{"compound": "a-In-Ga-O (cation ratio In:Ga = 1:5)", "system": "O atom (bonded to 1 In and 2 Ga; 3.64 Å from the defect) (the lower in shift of 2 such) at interstitial H (charge -1; as a hydroxyl; nearest metals Ga at 2.2 Å, In at 2.6 Å, Ga at 2.8 Å, Ga at 2.8 Å and Ga at 3.1 Å)", "method": "r2SCAN", "remark": "not checked against measurements; a learned potential made the glass; metals trap two of the electrons, and in HSE06 such forms are almost never as stable as charge +1; includes a lasting rearrangement of the glass; without the cell's charged background, about 0.2 eV higher per unit of positive charge; with the core hole its sign may differ", "initial-state O 1s binding-energy shift (relative to its element's mean in the defect-free film) [eV]": -0.27, "initial-state O 1s binding-energy shift (relative to the same atom without the defect) [eV]": 0.16}
{"compound": "a-InGaZnO4 cooled at a rate of 270 × 10¹² K/s", "system": "O atom (bonded to 2 In, 1 Ga and 1 Zn; 3.98 Å from the defect) at an O vacancy holding one H (charge -1; as H on metal; the missing O was bonded to 1 In, 1 Ga and 2 Zn; nearest metals Ga at 1.7 Å, Zn at 1.9 Å, In at 2.1 Å, Zn at 2.2 Å and Zn at 3.4 Å)", "method": "r2SCAN", "remark": "not checked against measurements; a learned potential made the glass; metals trap two of the electrons, and in HSE06 such forms are almost never as stable as charge +1; without the cell's charged background, about 0.2 eV higher per unit of positive charge; with the core hole its sign may differ", "initial-state O 1s binding-energy shift (relative to its element's mean in the defect-free film) [eV]": 0.09, "initial-state O 1s binding-energy shift (relative to the same atom without the defect) [eV]": 0.04}
{"compound": "a-In-Ga-O (cation ratio In:Ga = 1:2)", "system": "O atom (bonded to 1 In and 2 Ga; to 2 In and 2 Ga without the defect; 2.40 Å from the defect) at interstitial H (charge -1; as H on metal; nearest metals In at 1.7 Å, In at 2.3 Å, Ga at 3.0 Å, In at 3.1 Å and Ga at 3.1 Å)", "method": "r2SCAN", "remark": "not checked against measurements; a learned potential made the glass; usually not the lowest form at this charge; without the cell's charged background, about 0.2 eV higher per unit of positive charge; with the core hole its sign may differ", "initial-state O 1s binding-energy shift (relative to its element's mean in the defect-free film) [eV]": 0.14, "initial-state O 1s binding-energy shift (relative to the same atom without the defect) [eV]": 0.18}
{"compound": "amorphous In-Zn oxide (In:Zn = 2:1)", "system": "O atom (neighbours In at 2.15 Å (which has 6 O), In at 2.17 Å (5 O), In at 2.28 Å (6 O), In at 2.37 Å (5 O); 2.5 Å from the defect) at an O vacancy (charge +2; the missing O was bonded to 3 In; nearest metals In at 2.3 Å, In at 2.7 Å, In at 2.8 Å, Zn at 2.9 Å and Zn at 3.0 Å)", "method": "r2SCAN", "remark": "not checked against measurements; a learned potential made the glass; includes a lasting rearrangement of the glass; without the cell's charged background, about 0.2 eV higher per unit of positive charge; with the core hole its sign may differ", "initial-state O 1s binding-energy shift (relative to its element's mean in the defect-free film) [eV]": 0.05, "initial-state O 1s binding-energy shift (relative to the same atom without the defect) [eV]": 0.44}